Calculated properties

| Crystal | Space group | Theory | Result |
|---|---|---|---|
| Al₄Ga₃AgLa₂ | P-4m2 | r2SCAN | ε2 at 3 eV excluding the intraband (Drude) term 21; ε2 at 5 eV excluding the intraband (Drude) term 7.1 |
| BaAu2GaGe | I-4m2 | r2SCAN | ε2 at 0.5 eV excluding the intraband (Drude) term 57; ε2 at 0.75 eV excluding the intraband (Drude) term 42; ε2 at 1 eV excluding the intraband (Drude) term 32; ε2 at 1.25 eV excluding the intraband (Drude) term 28; ε2 at 1.5 eV excluding the intraband (Drude) term 21; ε2 at 2 eV excluding the intraband (Drude) term 13 |
| SrAg2Al2 | I4/mmm | r2SCAN | ε2 at 0.5 eV excluding the intraband (Drude) term 40; ε2 at 0.75 eV excluding the intraband (Drude) term 42; ε2 at 1 eV excluding the intraband (Drude) term 27; ε2 at 1.25 eV excluding the intraband (Drude) term 24; ε2 at 1.5 eV excluding the intraband (Drude) term 19; ε2 at 2 eV excluding the intraband (Drude) term 12 |
| ordered Hf₀.₇₅Ti₀.₂₅Sb₀.₅P₀.₅ | P3m1 | r2SCAN | ε2 at 3 eV excluding the intraband (Drude) term 17; ε2 at 5 eV excluding the intraband (Drude) term 8.9 |
| Sn₂Pd₆Ge | P-62m | r2SCAN | ε2 at 0.5 eV excluding the intraband (Drude) term 28; ε2 at 0.75 eV excluding the intraband (Drude) term 16; ε2 at 1 eV excluding the intraband (Drude) term 16; ε2 at 1.25 eV excluding the intraband (Drude) term 20; ε2 at 1.5 eV excluding the intraband (Drude) term 22; ε2 at 2 eV excluding the intraband (Drude) term 27 |
| Zn₃AuNi₂ZrHf₂ | Amm2 | r2SCAN | ε2 at 0.5 eV excluding the intraband (Drude) term 74; ε2 at 0.75 eV excluding the intraband (Drude) term 36; ε2 at 1 eV excluding the intraband (Drude) term 22; ε2 at 1.25 eV excluding the intraband (Drude) term 16; ε2 at 1.5 eV excluding the intraband (Drude) term 21; ε2 at 2 eV excluding the intraband (Drude) term 33 |
| Zn₄Rh₅Sc | P4/mmm | r2SCAN | ε2 at 0.5 eV excluding the intraband (Drude) term 42; ε2 at 0.75 eV excluding the intraband (Drude) term 35; ε2 at 1 eV excluding the intraband (Drude) term 25; ε2 at 1.25 eV excluding the intraband (Drude) term 17; ε2 at 1.5 eV excluding the intraband (Drude) term 14; ε2 at 2 eV excluding the intraband (Drude) term 14 |
| Rh₄La₂Ge₃As | P-4m2 | r2SCAN | ε2 at 0.5 eV excluding the intraband (Drude) term 58; ε2 at 0.75 eV excluding the intraband (Drude) term 41; ε2 at 1 eV excluding the intraband (Drude) term 35; ε2 at 1.25 eV excluding the intraband (Drude) term 31; ε2 at 1.5 eV excluding the intraband (Drude) term 19; ε2 at 2 eV excluding the intraband (Drude) term 12 |
| MoV | Imma | r2SCAN | ε2 at 0.5 eV excluding the intraband (Drude) term 88; ε2 at 0.75 eV excluding the intraband (Drude) term 73; ε2 at 1 eV excluding the intraband (Drude) term 49; ε2 at 1.25 eV excluding the intraband (Drude) term 39; ε2 at 1.5 eV excluding the intraband (Drude) term 32; ε2 at 2 eV excluding the intraband (Drude) term 28 |
| Mn₅VSi₂ | R-3m | r2SCAN | ε2 at 3 eV excluding the intraband (Drude) term 32; ε2 at 5 eV excluding the intraband (Drude) term 8.8 |
| Ta2Nb2Rh | I4/mmm | r2SCAN | ε2 at 3 eV excluding the intraband (Drude) term 15; ε2 at 5 eV excluding the intraband (Drude) term 14 |
| Cu₂Mg₃ | P4/mbm | r2SCAN | ε2 at 0.5 eV excluding the intraband (Drude) term 68; ε2 at 0.75 eV excluding the intraband (Drude) term 73; ε2 at 1 eV excluding the intraband (Drude) term 114; ε2 at 1.25 eV excluding the intraband (Drude) term 44; ε2 at 1.5 eV excluding the intraband (Drude) term 27; ε2 at 2 eV excluding the intraband (Drude) term 11 |
| Ni₄SrGe₂ | I4/mcm | r2SCAN | ε2 at 3 eV excluding the intraband (Drude) term 8.4; ε2 at 5 eV excluding the intraband (Drude) term 8.5 |
| La2YP3 | P-3m1 | r²SCAN+rVV10 | ε2 at 0.5 eV excluding the intraband (Drude) term 6.2; ε2 at 0.75 eV excluding the intraband (Drude) term 11; ε2 at 1 eV excluding the intraband (Drude) term 9.8; ε2 at 1.25 eV excluding the intraband (Drude) term 9.0; ε2 at 1.5 eV excluding the intraband (Drude) term 8.6; ε2 at 2 eV excluding the intraband (Drude) term 9.0 |
| Pd₂NiTi | P4/mmm | r2SCAN | ε2 at 3 eV excluding the intraband (Drude) term 21; ε2 at 5 eV excluding the intraband (Drude) term 6.4 |
| V5B2S | I4/mcm | r2SCAN | ε2 at 3 eV excluding the intraband (Drude) term 17; ε2 at 5 eV excluding the intraband (Drude) term 12 |
| Zn₂Ni₃Ca₂ | C2/m | r2SCAN | ε2 at 3 eV excluding the intraband (Drude) term 11; ε2 at 5 eV excluding the intraband (Drude) term 3.4 |
| SnPtRh | P6₃/mmc | r2SCAN | ε2 at 3 eV excluding the intraband (Drude) term 11; ε2 at 5 eV excluding the intraband (Drude) term 9.1 |
| Ag₆Sr₂P₅ | I4/mmm | r2SCAN | ε2 at 0.5 eV excluding the intraband (Drude) term 13; ε2 at 0.75 eV excluding the intraband (Drude) term 6.5; ε2 at 1 eV excluding the intraband (Drude) term 8.2; ε2 at 1.25 eV excluding the intraband (Drude) term 12; ε2 at 1.5 eV excluding the intraband (Drude) term 11; ε2 at 2 eV excluding the intraband (Drude) term 8.3 |
| Zn₂PdMgSc₄ | R-3m | r2SCAN | ε2 at 0.5 eV excluding the intraband (Drude) term 82; ε2 at 0.75 eV excluding the intraband (Drude) term 30; ε2 at 1 eV excluding the intraband (Drude) term 18; ε2 at 1.25 eV excluding the intraband (Drude) term 20; ε2 at 1.5 eV excluding the intraband (Drude) term 17; ε2 at 2 eV excluding the intraband (Drude) term 15 |
| Zn₂Cu₂IrNi₂ | C2/m | r2SCAN | ε2 at 3 eV excluding the intraband (Drude) term 12; ε2 at 5 eV excluding the intraband (Drude) term 7.0 |
| Ga2Sn2Bi | P4/mbm | r²SCAN+rVV10 | ε2 at 0.5 eV excluding the intraband (Drude) term 262; ε2 at 0.75 eV excluding the intraband (Drude) term 178; ε2 at 1 eV excluding the intraband (Drude) term 112; ε2 at 1.25 eV excluding the intraband (Drude) term 66; ε2 at 1.5 eV excluding the intraband (Drude) term 45; ε2 at 2 eV excluding the intraband (Drude) term 21 |
| ZnAu₂ | I4/mmm | r2SCAN | ε2 at 0.5 eV excluding the intraband (Drude) term 57; ε2 at 0.75 eV excluding the intraband (Drude) term 45; ε2 at 1 eV excluding the intraband (Drude) term 29; ε2 at 1.25 eV excluding the intraband (Drude) term 11; ε2 at 1.5 eV excluding the intraband (Drude) term 5.5; ε2 at 2 eV excluding the intraband (Drude) term 5.8 |
| CuPt₂Mg | Cmmm | r2SCAN | ε2 at 0.5 eV excluding the intraband (Drude) term 39; ε2 at 0.75 eV excluding the intraband (Drude) term 30; ε2 at 1 eV excluding the intraband (Drude) term 22; ε2 at 1.25 eV excluding the intraband (Drude) term 17; ε2 at 1.5 eV excluding the intraband (Drude) term 16; ε2 at 2 eV excluding the intraband (Drude) term 17 |
| AlIrHf | Pnma | r2SCAN | ε2 at 0.5 eV excluding the intraband (Drude) term 32; ε2 at 0.75 eV excluding the intraband (Drude) term 45; ε2 at 1 eV excluding the intraband (Drude) term 44; ε2 at 1.25 eV excluding the intraband (Drude) term 31; ε2 at 1.5 eV excluding the intraband (Drude) term 24; ε2 at 2 eV excluding the intraband (Drude) term 19 |
| Ag₆SF₅ | C2/m | r2SCAN | ε2 at 3 eV excluding the intraband (Drude) term 1.5; ε2 at 5 eV excluding the intraband (Drude) term 3.4 |
| SnHgCa | P6₃/mmc | r2SCAN | ε2 at 0.5 eV excluding the intraband (Drude) term 11; ε2 at 0.75 eV excluding the intraband (Drude) term 12; ε2 at 1 eV excluding the intraband (Drude) term 54; ε2 at 1.25 eV excluding the intraband (Drude) term 42; ε2 at 1.5 eV excluding the intraband (Drude) term 24; ε2 at 2 eV excluding the intraband (Drude) term 32 |
| SnPd₄Zr | Cmmm | r2SCAN | ε2 at 0.5 eV excluding the intraband (Drude) term 35; ε2 at 0.75 eV excluding the intraband (Drude) term 34; ε2 at 1 eV excluding the intraband (Drude) term 22; ε2 at 1.25 eV excluding the intraband (Drude) term 13; ε2 at 1.5 eV excluding the intraband (Drude) term 12; ε2 at 2 eV excluding the intraband (Drude) term 17 |
| Bi₂SnSr | P4/mmm | r²SCAN+rVV10 | ε2 at 0.5 eV excluding the intraband (Drude) term 84; ε2 at 0.75 eV excluding the intraband (Drude) term 52; ε2 at 1 eV excluding the intraband (Drude) term 45; ε2 at 1.25 eV excluding the intraband (Drude) term 37; ε2 at 1.5 eV excluding the intraband (Drude) term 27; ε2 at 2 eV excluding the intraband (Drude) term 15 |
| In₅Au₆Ca | C2/m | r2SCAN | ε2 at 0.5 eV excluding the intraband (Drude) term 144; ε2 at 0.75 eV excluding the intraband (Drude) term 84; ε2 at 1 eV excluding the intraband (Drude) term 52; ε2 at 1.25 eV excluding the intraband (Drude) term 39; ε2 at 1.5 eV excluding the intraband (Drude) term 30; ε2 at 2 eV excluding the intraband (Drude) term 17 |
| SnCu₂Ca₂ | Immm | r2SCAN | ε2 at 0.5 eV excluding the intraband (Drude) term 16; ε2 at 0.75 eV excluding the intraband (Drude) term 20; ε2 at 1 eV excluding the intraband (Drude) term 22; ε2 at 1.25 eV excluding the intraband (Drude) term 37; ε2 at 1.5 eV excluding the intraband (Drude) term 36; ε2 at 2 eV excluding the intraband (Drude) term 19 |
| CoPtZn2 | Fm-3m | r2SCAN | ε2 at 3 eV excluding the intraband (Drude) term 8.1; ε2 at 5 eV excluding the intraband (Drude) term 7.0 |